Computed values

We ran PBEsol on HSE06 geometries on lanthanum-site manganese (Mn$_{La}$) in A-lanthanum(III) oxide (q = 0, S = 2, approximate C1 symmetry) and found that its total net spin on lanthanum atoms is 0.05 electrons, its total net spin on manganese atoms is 3.61 electrons and its total net spin on oxygen atoms is 0.34 electrons. We ran DD-PBE0 on HSE06 geometries on La on Zr's site next to Ti on Zr's site in monoclinic ZrO2 (P21/c) (charge -2, spin 1/2, about C1 symmetry) and found that its total net spin on lanthanum atoms is 0.00 electrons, its total net spin on oxygen atoms is 0.08 electrons, its total net spin on titanium atoms is 0.89 electrons and its total net spin on zirconium atoms is 0.03 electrons.